When NbN on a GaN (0001) substrate is calculated with r2SCAN with HSE06 band edges (remark: this method failed its lab check), the n-type Schottky barrier height is 0.80 eV and the p-type Schottky barrier height is 2.35 eV.
We ran r2SCAN+rVV10 with HSE06 band edges on the cubic RhSi (100)/orthorhombic Si2CN4 (100) contact (remark: this method failed a lab check: a barrier's change between two metals on one substrate) and found that its n-type Schottky barrier height is 3.41 eV and its p-type Schottky barrier height is 2.36 eV.
We ran r2SCAN with HSE06 band edges on NbH2 on a ZnO (0001) substrate (remark: this method failed its lab check) and found that its n-type Schottky barrier height is -0.51 eV and its p-type Schottky barrier height is 3.01 eV.
When the B27-TiB (101)/orthorhombic BaI2 (001) contact is calculated with r2SCAN+rVV10 with HSE06 band edges (remark: this method failed a lab check: a barrier's change between two metals on one substrate), the n-type Schottky barrier height is 0.48 eV and the p-type Schottky barrier height is 3.41 eV.
When Y2C on a SiGe (110) substrate is calculated with r2SCAN with HSE06 band edges (remark: this method failed its lab check), the n-type Schottky barrier height is 0.60 eV and the p-type Schottky barrier height is 0.43 eV.
We ran r2SCAN with HSE06 band edges on YPd3 on β-Ga2O3(001) (remark: this method failed its lab check) and found that its n-type Schottky barrier height is 0.15 eV and its p-type Schottky barrier height is 4.04 eV.
We ran r2SCAN with hybrid band edges on amorphous Ga0.8Ti0.2O1.6 on 4H-SiC (remark: a learned potential made the glass; this method failed a lab check: barrier for electrons) and found that its conduction band discontinuity ΔE_c (positive if higher in Ga0.8Ti0.2O1.6) is -0.398 eV.
When NiB on a Si (110) substrate is calculated with r2SCAN with HSE06 band edges (remark: this method failed its lab check), the n-type Schottky barrier height is 0.55 eV and the p-type Schottky barrier height is 0.57 eV.
Experimentally, W on Ta2O5 has a Schottky barrier for electrons of 1 eV (PECVD film, 14 nm, Schottky emission I-V). When W(110) on Ta2O5(100) (B-type pentoxide structure) is calculated with r2SCAN+rVV10 with HSE06 band edges, the n-type Schottky barrier height is 1.24 eV.
We ran r2SCAN with HSE06 band edges on RhTe2 on 4H-SiC(000-1) (remark: this method failed its lab check) and found that its n-type Schottky barrier height is 1.57 eV and its p-type Schottky barrier height is 1.56 eV.
When PtSi on Si(111), with segregated Al is calculated with r2SCAN with HSE06 band edges (remark: this method failed its lab check), the n-type Schottky barrier height is 0.65 eV and the p-type Schottky barrier height is 0.47 eV.
When the marcasite-type NiSb2 (110)/rhombohedral KPrTe2 (0001) contact is calculated with r2SCAN+rVV10 with HSE06 band edges (remark: this method failed a lab check: a barrier's change between two metals on one substrate; 4f levels left out), the n-type Schottky barrier height is 1.62 eV and the p-type Schottky barrier height is -0.01 eV.